At the r²SCAN+rVV10 level, an antipolar o-ZrO2 (100) film (Pbca, freestanding, 6 cation layers thick) (indices referred to a 10.1 × 5.3 × 5.1 Å cell, 1 × (2 N substituting for 3 O) per 27 Å² surface cell on each side) (remark: not checked against measurements) shows a mean cation Bader charge in cation layer 1 (counted from the surface, mean of both faces) of 2.40 e, a mean cation Bader charge in cation layer 2 (counted from the surface, mean of both faces) of 2.59 e and a mean cation Bader charge in cation layer 3 (counted from the surface, mean of both faces) of 2.68 e.
At the r²SCAN+rVV10 level, a slab model of the orthorhombic Pca21 HfO2 (010) surface (free-standing, 6 cation layers) (polar axis: c, in-plane lattice: relaxed, reference area: as cut, adsorbates: none) (remark: not checked against measurements) shows a mean cation Bader charge in cation layer 1 (counted from the surface, mean of both faces) of 2.57 e, a mean cation Bader charge in cation layer 2 (counted from the surface, mean of both faces) of 2.65 e and a mean cation Bader charge in cation layer 3 (counted from the surface, mean of both faces) of 2.66 e.
According to r²SCAN+rVV10, a free-standing (101) film of 10 cation layers cut from tetragonal (P42/nmc) Hf0.5Zr0.5O2 (indexed on a 3.6 × 3.6 × 5.2 Å cell, Hf and Zr in alternate planes, bare) (remark: not checked against measurements) has a mean cation Bader charge in cation layer 1 (counted from the surface, mean of both faces) of 2.67 e, a mean cation Bader charge in cation layer 2 (counted from the surface, mean of both faces) of 2.69 e, a mean cation Bader charge in cation layer 3 (counted from the surface, mean of both faces) of 2.68 e, a mean cation Bader charge in cation layer 4 (counted from the surface, mean of both faces) of 2.68 e and a mean cation Bader charge in cation layer 5 (counted from the surface, mean of both faces) of 2.68 e.